compound & symmetry & case & functional & DOS within ~0.4 eV of E$_F$ [states/eV per atom] \\
\hline
orthorhombic Zn$_4$CoZr & Pmma & Cu atom occupying a Co lattice site (Cu$_{Co}$), 12.5% Cu-doped & r2SCAN+rVV10 & 0.465 \\